First-principles data

formula	space group	theory	remark	magnetic moment per atom [μB/atom]
TaNi4Be2	P4_2/mnm, No. 136	r²SCAN	-	0.00
IrB3S3	R-3	r²SCAN	-	0.00
BiCdO2I	Amm2, No. 38	r2SCAN+rVV10	-	0.00
Cs2TlSb3	R3m, No. 160	GGA-PBEsol	-	0.00
Sr2As2O2Se3	C2, No. 5	r²SCAN	-	0.00
BaNi2Si2	Cmcm, No. 63	r2SCAN+rVV10	-	0.00
TlAg5Se3	Cmcm, No. 63	GGA-PBE	-	0.00
BaSrTiGeO6	R3m, No. 160	r²SCAN	-	0.00
aluminum oxyhydroxide	Pmn2_1, No. 31	GGA-PBE	-	0.00
CdB2O4	Aea2	r2SCANh	-	0.00
2H-barium manganite	P6_3/mmc, No. 194	HSE	-	0.00
YMgPt4B4	C2, No. 5	r²SCAN	-	0.00
Co2Ga	P6_3/mmc, No. 194	GGA-PBE	-	0.68
Cs3Lu2Cl9	R3m, No. 160	GGA-PBE	-	0.00
potassium hexafluoroaurate	R-3m, No. 166	r²SCAN	-	0.00
Na5AuAs2	R-3m	r2SCAN+rVV10	-	0.00
NaAl3Te5	P1, No. 1	HSEsol	-	0.00
Cs2LaInCl6	Fm-3m, No. 225	r²SCAN	-	0.00
Lu2Zr3Ga4	Cmcm, No. 63	r²SCAN	-	0.00
FrCuNpTe3	Cmcm, No. 63	r2SCAN+rVV10	the magnetic order is undecided	0.00
K2PdBr2Cl2	Cmmm, No. 65	r2SCAN+rVV10	-	0.00
Zr2Ti6Ta	P6/mmm	r²SCAN	-	0.00
Cs2Hf6O13	C2/m, No. 12	r2SCANh	-	0.00
U2ZrSe3S3	P-62m	r²SCAN	-	0.44